DFT results

InPbI3 [Cmcm] was studied in DFT (r2SCAN), where its harmonic average of the effective mass of holes over crystal directions equals 1.069 m0.